[DD-r2SCANH] alpha-CdCs2I4 [P2_1/m], neutral iodine vacancy (5-fold site), 28-atom simulation cell (remark: doubtful): net magnetic moment of the simulation cell (spin only) = 1 μ_B
[optB86b-vdW] Al2CoHf [P4/mmm], titanium at the hafnium position, site fraction 1/8 (remark: doubtful): net magnetic moment of the simulation cell (spin only) = 2.828 μ_B